1. Mo13 V2 (P1̄): DFT-r2SCAN D_calc 9.75 g/cc, formation energy ΔE_cp relative to the most competing phases 1 meV/atom, cohesive energy (E_coh) 5.55 eV atom⁻¹, total density of states (TDOS) at E_F 0.47 per eV per atom
2. Cu17 Sc2 (R3̄m): DFT-r2SCAN D_calc 7.94 g/cc, formation energy ΔE_cp relative to the most competing phases 39 meV/atom, cohesive energy (E_coh) 3.97 eV atom⁻¹, total density of states (TDOS) at E_F 0.47 per eV per atom
3. ordered ZnSe₀.₇₅S₀.₂₅ (R3m): DFT-r2SCAN D_calc 5.02 g/cc, formation energy ΔE_cp relative to the most competing phases 9 meV/atom
4. B2 Fe4 Mn1 P1 (I4/mcm): DFT-r2SCAN D_calc 7.06 g/cc, formation energy ΔE_cp relative to the most competing phases 40 meV/atom, cohesive energy (E_coh) 5.02 eV atom⁻¹, total density of states (TDOS) at E_F 0.58 per eV per atom
5. melilite Sr₂CoSi₂O₇: r2SCAN+U D_calc 4.01 g/cc, formation energy ΔE_cp relative to the most competing phases -17 meV/atom
6. La3 O3 Se1 (R3̄): r2SCAN+rVV10 D_calc 5.94 g/cc, formation energy ΔE_cp relative to the most competing phases 36 meV/atom, cohesive energy (E_coh) 6.73 eV atom⁻¹
7. ZrGeTe3 (Pnma): DFT-r2SCAN D_calc 5.40 g/cc, formation energy ΔE_cp relative to the most competing phases 43 meV/atom, cohesive energy (E_coh) 3.91 eV atom⁻¹
8. Sr2VN3 (C2/c): DFT-r2SCAN D_calc 4.62 g/cc, formation energy ΔE_cp relative to the most competing phases -206 meV/atom, cohesive energy (E_coh) 5.13 eV atom⁻¹
9. Cd1 Cu2 Ge1 S3 Se1 (Cm): DFT-r2SCAN D_calc 4.93 g/cc, formation energy ΔE_cp relative to the most competing phases 13 meV/atom, cohesive energy (E_coh) 3.50 eV atom⁻¹
10. weberite-type Dy₃TaO₇ (C222₁): DFT-r2SCAN D_calc 8.89 g/cc, formation energy ΔE_cp relative to the most competing phases -11 meV/atom
11. Mn3 Ni1 (Pmm2): DFT-r2SCAN D_calc 7.12 g/cc, formation energy ΔE_cp relative to the most competing phases 30 meV/atom, cohesive energy (E_coh) 3.70 eV atom⁻¹, total density of states (TDOS) at E_F 0.61 per eV per atom
12. Ag1 Tc2 Zr3 (P4/mmm): DFT-r2SCAN D_calc 8.57 g/cc, formation energy ΔE_cp relative to the most competing phases -39 meV/atom, cohesive energy (E_coh) 5.76 eV atom⁻¹, total density of states (TDOS) at E_F 0.59 per eV per atom
13. ordered Sn₀.₂Ge₀.₈Te₀.₈Se₀.₂ (R3m): r2SCAN+rVV10 D_calc 6.09 g/cc, formation energy ΔE_cp relative to the most competing phases 33 meV/atom, cohesive energy (E_coh) 3.36 eV atom⁻¹
14. N3 Y2 Zr1 (I4/mmm): DFT-r2SCAN D_calc 6.31 g/cc, formation energy ΔE_cp relative to the most competing phases 33 meV/atom, cohesive energy (E_coh) 6.66 eV atom⁻¹, total density of states (TDOS) at E_F 0.18 per eV per atom
15. Bi2 O6 W1 (Aea2): r2SCAN+rVV10 D_calc 9.46 g/cc, formation energy ΔE_cp relative to the most competing phases -49 meV/atom, cohesive energy (E_coh) 5.30 eV atom⁻¹; vs experiment: Bi2 O6 W1 (Pca21): density 9.5 g/cm³
16. Tc1 Tl1 Zr2 (P4/mmm): DFT-r2SCAN D_calc 9.91 g/cc, formation energy ΔE_cp relative to the most competing phases -6 meV/atom, cohesive energy (E_coh) 5.25 eV atom⁻¹, total density of states (TDOS) at E_F 0.35 per eV per atom